Simulation summary

Calculations on C₁₆H₁₂F₃NO₃ [P1̄] with r2SCAN+rVV10 yield a mean Bader basin volume (C) of 9.6 Å³, a mean Bader basin volume (H) of 5.6 Å³, a mean Bader basin volume (O) of 18.2 Å³, a mean Bader basin volume (N) of 13.5 Å³ and a mean Bader basin volume (F) of 14.6 Å³.